VSe2 (space group P-3m1), spins ferromagnetic
functional: rev-vdW-DF2
average DOS within approximately ±0.4 eV of the Fermi level: 0.668 states/eV per atom
spin polarization near the Fermi level: 2.40 %
max. atomic spin moment ms: 0.347 μB

ZnRhF6 (space group P-3)
functional: LDA
average DOS within approximately ±0.4 eV of the Fermi level: 0.732 states/eV per atom
spin polarization near the Fermi level: -32.19 %
max. atomic spin moment ms: 0.509 μB

tetragonal Ag₁₂InSn₂ (space group I4/m)
functional: TM
average DOS within approximately ±0.4 eV of the Fermi level: 0.274 states/eV per atom

monoclinic As₂Sb₂Te₃ (space group Pm), under 3 GPa
functional: LDA
average DOS within approximately ±0.4 eV of the Fermi level: 0.191 states/eV per atom

trigonal C₈Si₅V₃ (space group P3m1), same cell size and shape as Nb₃Si₅C₈
functional: r2SCAN
average DOS within approximately ±0.4 eV of the Fermi level: 0.306 states/eV per atom
spin polarization near the Fermi level: 82.32 %
max. atomic spin moment ms: 1.113 μB

tetragonal Co₂Mo (space group I4₁/amd), same cell size and shape as TaCo₂
functional: SOGGA
average DOS within approximately ±0.4 eV of the Fermi level: 1.288 states/eV per atom
spin polarization near the Fermi level: 1.72 %
max. atomic spin moment ms: 0.400 μB

VS (space group P63mc), spins up-up-down-down
functional: WC
average DOS within approximately ±0.4 eV of the Fermi level: 0.826 states/eV per atom
max. atomic spin moment ms: 1.849 μB
energy relative to the ferromagnetically initialized solution: -0.211 meV per V atom

Sn4Si7C (space group P3m1)
functional: r2SCAN
average DOS within approximately ±0.4 eV of the Fermi level: 0.119 states/eV per atom

orthorhombic Ag₂InMgSr₁₂ (space group Cmmm)
functional: r2SCAN
average DOS within approximately ±0.4 eV of the Fermi level: 0.955 states/eV per atom

monoclinic ordered Hf₀.₅Ti₀.₅MoO₄ (space group P2/m)
functional: PBEsol
average DOS within approximately ±0.4 eV of the Fermi level: 0.447 states/eV per atom
spin polarization near the Fermi level: 73.19 %
max. atomic spin moment ms: 1.552 μB

trigonal PtSe₁₀Ti₄ (space group P3̄m1)
functional: LDA
average DOS within approximately ±0.4 eV of the Fermi level: 0.378 states/eV per atom

cubic Co₄CuSe₈ (space group F4̄3m), +2.4% [001] uniaxial strain
functional: WC
average DOS within approximately ±0.4 eV of the Fermi level: 0.588 states/eV per atom

hexagonal CuMg₃RhY₃Zn (space group P6̄2c)
functional: MS-B86bl
average DOS within approximately ±0.4 eV of the Fermi level: 0.712 states/eV per atom

trigonal MoTe₈TiW₂ (space group P3m1)
functional: vdW-DF-cx
average DOS within approximately ±0.4 eV of the Fermi level: 0.245 states/eV per atom

trigonal Mo₃NbS₃Se₅ (space group P3m1), under 1 GPa
functional: r2SCAN+D3(BJ)
average DOS within approximately ±0.4 eV of the Fermi level: 0.215 states/eV per atom

tetragonal AlCoGe (space group I4̄m2)
functional: PBEsol
average DOS within approximately ±0.4 eV of the Fermi level: 0.665 states/eV per atom
relative energy E_rel (reference: P4/nmm ordering): -44.20 meV per atom

orthorhombic AuCo₄Cu₅Hf₆ (space group Amm2), -2.4% [001] uniaxial strain
functional: HSE06
average DOS within approximately ±0.4 eV of the Fermi level: 0.432 states/eV per atom
total energy per atom referenced to zero strain: 4.921 meV per atom
uniaxial stress (tension positive): -4.005 GPa

orthorhombic BaCdCu₄O₆ (space group Pmm2)
functional: LDA
average DOS within approximately ±0.4 eV of the Fermi level: 0.307 states/eV per atom

BaCo4O7 (space group P63/m)
functional: PBEsol
remark: not the ground state
average DOS within approximately ±0.4 eV of the Fermi level: 0.716 states/eV per atom
spin polarization near the Fermi level: -6.40 %
max. atomic spin moment ms: 2.070 μB

Ba3La6CoCu2 (space group P-31c)
functional: PBEsol
average DOS within approximately ±0.4 eV of the Fermi level: 1.509 states/eV per atom
maximum zone-centre vibrational frequency of the computational cell: 145.8 cm-1
configurational energy relative to the ordered P3̄1m structure containing 67% unlike pairs: -2.788 meV per atom

orthorhombic Co₄Ge₄NbTi₂ (space group Immm), +1.5% equibiaxial strain in (010)
functional: r2SCAN
average DOS within approximately ±0.4 eV of the Fermi level: 0.708 states/eV per atom
total energy per atom referenced to zero strain: 6.368 meV per atom
mean in-plane stress σ∥ (positive = tensile): 4.915 GPa

TaMo3S2Se4Te2 (space group P3m1)
functional: PBEsol
average DOS within approximately ±0.4 eV of the Fermi level: 0.273 states/eV per atom

rhombohedral B₂CLa (space group R3̄m)
functional: r2SCAN
average DOS within approximately ±0.4 eV of the Fermi level: 0.274 states/eV per atom
arithmetic mean of the Voigt and Reuss shear moduli: 104.1 GPa
Young's modulus (Voigt–Reuss–Hill average): 251.1 GPa
elastic modulus C11: 329.6 GPa
elastic modulus C12: 56.18 GPa
elastic modulus C13: 67.29 GPa

tetragonal AgAl₄CuNi₆ (space group I4/mmm)
functional: LDA (VWN)
average DOS within approximately ±0.4 eV of the Fermi level: 0.478 states/eV per atom

hexagonal Mo₂Ta (space group P6₃/mmc), same cell size and shape as TaCr₂
functional: PBEsol
average DOS within approximately ±0.4 eV of the Fermi level: 0.902 states/eV per atom

monoclinic As₅Ce (space group P2₁/m)
functional: r2SCAN
average DOS within approximately ±0.4 eV of the Fermi level: 0.659 states/eV per atom
spin polarization near the Fermi level: 66.37 %
max. atomic spin moment ms: 0.823 μB

Ti4RuFe3 (space group I4/mmm), I4/mmm order with 50% unlike pairs
functional: r2SCAN
average DOS within approximately ±0.4 eV of the Fermi level: 0.304 states/eV per atom
relative energy E_rel (reference: P4/mmm ordering): 1.792 meV per atom

trigonal Al₂Co₈TiW (space group P3m1)
functional: r2SCAN
average DOS within approximately ±0.4 eV of the Fermi level: 0.977 states/eV per atom
spin polarization near the Fermi level: -38.76 %
max. atomic spin moment ms: 1.737 μB

orthorhombic Al₆Mn, applied [001]–[100] shear of +1.2%
functional: HISS
average DOS within approximately ±0.4 eV of the Fermi level: 0.204 states/eV per atom

NbCr5Mo6 (space group Immm)
functional: PBEsol
average DOS within approximately ±0.4 eV of the Fermi level: 0.669 states/eV per atom

orthorhombic Nb₃Ni₄Ru₅ (space group Pmmm), -2% equibiaxial strain in (100)
functional: AM05
average DOS within approximately ±0.4 eV of the Fermi level: 0.853 states/eV per atom

orthorhombic ordered Hf₀.₅Zr₀.₅Ta₃Ge₂ (space group Amm2)
functional: PBEsol
average DOS within approximately ±0.4 eV of the Fermi level: 0.412 states/eV per atom